First-principles data

PBEsol+DMFT at 600 K, paramagnetic predicts that Cu3Nd2Ca2O8 in I4/mmm, #139 (double counting: following, kelvin: 600) (remark: 4f moments left out) has a largest long-lived local moment along one axis in paramagnetic DMFT of 0.50 μB and a maximum instantaneous local moment along a single axis (DMFT) of 0.92 μB.